Simulation summary

MoWRe2Te8 (Pm); PBE+D3(BJ) (remark: doubtful: the cell and its end members may not have kept one structure); formation energy referenced to the Pm phases of W3MoTe8 and Re3MoTe8: -7.811 meV per atom
MoW2ReTe8 (Pm); PBE+D3(BJ) (remark: doubtful: the cell and its end members may not have kept one structure); formation energy referenced to the Pm phases of W3MoTe8 and Re3MoTe8: -1.135 meV per atom